Simulation summary

## BeHgZn₂Te₄ (#5), under biaxial strain of +1.6% in the (001) plane
HSE06@PBE results
computed band-gap energy: 1.6 eV